Compound  Symmetry  Method  Result
Hf2TiNiRh2Al3  Amm2  DFT (r2SCAN)  field gradient Vzz (Hf) 11.8 ×10²¹ V/m²; field gradient's asymmetry (Hf) 0.33; quadrupole coupling size (Hf) 963 MHz; highest NQR line (Hf) 204 MHz; field gradient Vzz (Ti) 2.39 ×10²¹ V/m²; field gradient's asymmetry (Ti) 0.13
SrIrGe2Si  I4mm  DFT (r2SCAN)  absorption of a small sphere in water (400 to 700 nm) 19 μm²/μm³; absorption of a small sphere in water (700 to 1350 nm) 4.2 μm²/μm³
La2InSi  Amm2  DFT (r2SCAN)  bulk modulus 59 GPa
LaY2Sn intermetallic  Cmcm  DFT (r2SCAN)  states at the Fermi level per eV per atom of its element (La 5d) 0.71; states at the Fermi level per eV per atom of its element (La 4f) 0.071; states at the Fermi level per eV per atom of its element (Y 4d) 0.94; states at the Fermi level per eV per atom of its element (Sn 5s) 0.015; states at the Fermi level per eV per atom of its element (Sn 5p) 0.22
LaPdSn2 intermetallic  P21/m  DFT (r2SCAN)  mean Bader charge (La) 1.52 e; mean Bader charge (Pd) -1.03 e; mean Bader charge (Sn) -0.25 e
Y4Ga2Sn5 intermetallic  P2/m  DFT (r2SCAN)  interband ε2 (3 eV) 15; interband ε2 (5 eV) 7.3
CeCdI6  P-31m  r2SCAN+rVV10  energy above hull 62 meV/atom; cohesive energy 2.84 eV/atom; density 5.09 g/cm³; formation energy with spin-orbit coupling -1.033 eV/atom
CsHg(NO3)Cl2  P63/mmc  DFT (r2SCAN)  volume 21.9 Å³/atom
La8Sb3P3  C2  r2SCAN+rVV10  formation energy -1.42 eV/atom
ThRh4B4  P42/nmc  DFT (r2SCAN)  absorption of a small sphere in water (400 to 700 nm) 15 μm²/μm³; absorption of a small sphere in water (700 to 1350 nm) 6.0 μm²/μm³
Fe2CoPd9  P4/mmm  DFT (r2SCAN)  volume 14.3 Å³/atom
BaMg3In2  C2/m  DFT (r2SCAN)  elastic constant (C44) 21.8 GPa; elastic constant (C55) 25.0 GPa; elastic constant (C66) 28.4 GPa; elastic constant (C15) -8.1 GPa; elastic constant (C25) 1.1 GPa; elastic constant (C35) 3.7 GPa